Simulation summary

According to r2SCAN, Ag3InAl2Se6 [I-4] has a computed direct gap Eg,dir of 1.236 eV.
At the TPSSh level, Ba2Lu2O5 [Ima2] shows a computed band-gap energy of 3.40 eV.
According to PBEsol, CuAgGa2Se4 [P1] has a volume per atom of 23.1 Å^3/atom.
According to PBEsol+DMFT, MnFe3Co [I4mm] (on the lattice of MnFe3Pt) has a largest persistent d-electron local moment in the paramagnet of 3.248 μ_B and a largest equal-time local magnetic moment of any d shell of 3.484 μ_B.